DFT results

Task: estimate the r²SCAN result for trigonal Co3Fe2Ge (P-3m1) (at 300 K) (remark: metallic, and in good metals electrons carry most of the heat; the lattice part leaves out scattering by electrons, so may be too high).
Answer: κph 32 W/(m K), lattice thermal conductivity without isotope scattering 34 W/(m K), lattice contribution to the thermal conductivity with 100 nm grains 23 W/(m K), phononic thermal diffusivity 9.8 mm²/s, heat capacity at constant volume (Cv) 3.25 MJ/(m³ K) and specific-heat-weighted anharmonic phonon linewidth in percent of frequency 0.34

Task: estimate the r2SCAN+rVV10 and r2SCAN result for orthorhombic AlPS4 (I222).
Answer: effective LO phonon energy ħω_LO 57 meV

Q: What does r2SCAN+rVV10 give for tetragonal CdCs2Br2Cl2 (I4/mmm)?
A: The specific heat capacity at constant volume cV (T = 298 K) is 0.280 kJ/(kg K).

Task: estimate the r²SCAN result for Y2AgAuO4 (P-6m2).
Answer: rms displacement of O along c at 298 K 0.086 Å and rms thermal displacement of O atoms normal to the c axis at 298 K 0.092 Å

Q: What does r2SCAN and PBEsol+U give for orthorhombic CrSmS3 (Pnma)?
A: The high-frequency dielectric constant is 12.2, the lattice contribution to the permittivity ε_latt is 9.49, the refr. index is 3.49, the refractive index anisotropy (Δn) is 0.377, the R (below Eg) is 0.308 and the electronic polarizability αe is 17.6 Å³ per formula unit.

Task: estimate the r²SCAN result for Cu2ZnO3 (Pmmn) (at 300 K).
Answer: κph 11 W/(m K), lattice thermal conductivity without isotope scattering 11 W/(m K), lattice contribution to the thermal conductivity with 100 nm grains 6.8 W/(m K), phononic thermal diffusivity 3.3 mm²/s, heat capacity at constant volume (Cv) 3.32 MJ/(m³ K) and specific-heat-weighted anharmonic phonon linewidth in percent of frequency 2.1

Task: estimate the r2SCAN+rVV10 and r2SCAN result for Ba2MgAsP (Cmc21).
Answer: stiffness matrix element C11 81.9 GPa, stiffness matrix element C12 22.5 GPa, stiffness matrix element C13 26.5 GPa, stiffness matrix element C22 62.2 GPa, stiffness matrix element C23 29.5 GPa and stiffness matrix element C33 64.3 GPa

Q: What does GGA-PBEsol give for D03 Fe3Ge?
A: The room-temperature resistivity is 11.0 μΩ-cm.

Q: What does r2SCAN with spin–orbit coupling give for mobile holes (h⁺) in trigonal BiGeTe3 (P-31m) (remark: The undoped crystal's own electrons and holes change the coefficient by 10 μV/K or more up to 10¹⁸ per cm³ at 300 K, up to 10¹⁹ at 600 K and up to 10²⁰ at 900 K, and the second set's often at heavier doping and lower temperature too. Those values, of which some even have their sign reversed, hang on the gap, and on giving electrons and holes the same relaxation time. r2SCAN usually makes a gap too narrow. HSE06 gives these bands a gap of 0.08 eV)?
A: The Seebeck coefficient S at T = 300 K and doping concentration 1e+18 cm⁻³ is 109 μV K⁻¹, the Seebeck coefficient S at T = 300 K and doping concentration 1e+19 cm⁻³ is 203 μV K⁻¹, the Seebeck coefficient S at T = 300 K and doping concentration 1e+20 cm⁻³ is 112 μV K⁻¹ and the Seebeck coefficient S at T = 300 K and doping concentration 1e+21 cm⁻³ is 41 μV K⁻¹.

Task: estimate the r²SCAN result for monoclinic Sr2VO7P (Cm).
Answer: powder SHG coefficient 4.26 pm/V, d_max for E(2ω) ∥ E(ω) 10.1 pm/V and Miller coefficient 0.585 pm/V

Task: estimate the r2SCAN with spin–orbit coupling result for electrons in BaCa(BO3)F (Cm).
Answer: Seebeck coefficient S at T = 900 K and doping concentration 1e+18 cm⁻³ -562 μV K⁻¹, Seebeck coefficient S at T = 900 K and doping concentration 1e+19 cm⁻³ -365 μV K⁻¹, Seebeck coefficient S at T = 900 K and doping concentration 1e+20 cm⁻³ -178 μV K⁻¹ and Seebeck coefficient S at T = 900 K and doping concentration 1e+21 cm⁻³ -36 μV K⁻¹

Task: estimate the r2SCAN with spin–orbit coupling result for triclinic In4Cu3AgTe8 (P1) (remark: The undoped crystal's own electrons and holes change the coefficient by 10 μV/K or more up to 10¹⁸ per cm³ at 600 K and up to 10¹⁹ at 900 K, and the second set's often at heavier doping and lower temperature too. Those values, of which some even have their sign reversed, hang on the gap, and on giving electrons and holes the same relaxation time. r2SCAN usually makes a gap too narrow. HSE06 gives these bands a gap of 0.75 eV).
Answer: undoped electrical conductivity over relaxation time along the third principal axis at 300 K 0.0028 ×10¹⁸ per Ω m s, undoped electrical conductivity over relaxation time along the third principal axis at 600 K 0.13 ×10¹⁸ per Ω m s and undoped electrical conductivity over relaxation time along the third principal axis at 900 K 0.53 ×10¹⁸ per Ω m s

Task: estimate the r²SCAN result for orthorhombic LiZnAsO4·H2O (Pna21).
Answer: high-frequency dielectric constant 2.64, lattice contribution to the permittivity ε_latt 4.42, refr. index 1.62, refractive index anisotropy (Δn) 0.036, R (below Eg) 0.057 and electronic polarizability αe 9.75 Å³ per formula unit

Q: What does PBEsol with spin–orbit coupling give for tetragonal AgPt5Si (P4/mmm)?
A: The unscreened plasma frequency is 4.7 eV, the root-mean-square Fermi velocity is 0.46 ×10⁶ m/s, the D(EF) including both spins is 0.60 per eV per atom, the electron–phonon mass-enhancement parameter λ is 0.28, the electron–phonon transport coupling constant λtr is 0.28 and the phonon energy at which the cumulative transport electron-phonon coupling reaches half its total is 11 meV.

Q: What does r²SCAN give for tetragonal Al2ZnGeN4 (I-42m)?
A: The valence band edge slope dE_v/dT at 300 K with fixed lattice parameters is 0.20 meV/K, the zero-point renormalization of the valence band maximum at fixed lattice parameters is 161 meV and the phonon-induced shift of the valence band top at T = 300 K in a fixed cell is 191 meV.

Task: estimate the r2SCAN+rVV10 result for Ba2Bi2O2S3 (C2/m) (at 300 K).
Answer: cubic-to-harmonic force ratio in percent at classical thermal displacements 19, percentage contribution of four-phonon processes to the scattering of heat-carrying phonons 13 and tunnelling contribution as a percentage of thermal conductivity 12

Task: estimate the r²SCAN result for rhombohedral Ba7PtB6O18 (R-3).
Answer: one-dimensional r.m.s. amplitude of vibration of barium atoms at 298 K 0.098 Å, one-dimensional r.m.s. amplitude of vibration of platinum atoms at 298 K 0.068 Å, one-dimensional r.m.s. amplitude of vibration of boron atoms at 298 K 0.088 Å and one-dimensional r.m.s. amplitude of vibration of oxygen atoms at 298 K 0.104 Å

Q: What does r²SCAN give for Ce3AgGeS7 (P63) (at 600 K)?
A: The frequency at 50% cumulative lattice thermal conductivity is 41 cm^-1 and the frequency at 90% cumulative lattice thermal conductivity is 90 cm^-1.

Q: What does r2SCAN and HSE06 give for CuZn2(AsO4)2 (P-1)?
A: The total (electronic + ionic) dielectric constant is 8.1.

Task: estimate the r2SCAN+rVV10 result for vacancy-ordered double perovskite TiRb2Br6.
Answer: one-dimensional r.m.s. amplitude of vibration of rubidium atoms at 0 K 0.061 Å, one-dimensional r.m.s. amplitude of vibration of titanium atoms at 0 K 0.051 Å and one-dimensional r.m.s. amplitude of vibration of bromine atoms at 0 K 0.055 Å

Q: What does r2SCAN with spin–orbit coupling give for 1T-ZrS2 (remark: The undoped crystal's own electrons and holes change the coefficient by 10 μV/K or more up to 10¹⁸ per cm³ at 900 K, and the second set's often at heavier doping and lower temperature too. Those values hang on the gap, and on giving electrons and holes the same relaxation time. r2SCAN usually makes a gap too narrow. HSE06 gives these bands a gap of 1.66 eV)?
A: The intrinsic Saa(600 K) is -697 μV K⁻¹, the intrinsic Saa(900 K) is -432 μV K⁻¹, the undoped c-axis Seebeck coefficient at 600 K is 870 μV K⁻¹ and the undoped c-axis Seebeck coefficient at 900 K is 636 μV K⁻¹.

Q: What does r²SCAN give for BiInO4 (P2/c) (at 600 K)?
A: The frequency below which phonons contribute 50% of κL in 100 nm grains is 75 cm^-1 and the frequency below which phonons contribute 90% of κL in 100 nm grains is 242 cm^-1.

Task: estimate the r2SCAN+rVV10 result for rhombohedral Al2InCsI8 (R-3).
Answer: theoretical band gap Eg 3.19 eV

Q: What does r²SCAN give for orthorhombic IrBiY2O8 (Cmmm) (at 600 K)?
A: The median mean free path Λ of thermal energy carriers is 23 nm, the median heat-carrier speed is 3.2 km s⁻¹ and the median lifetime of heat-carrying phonons is 6.3 ps.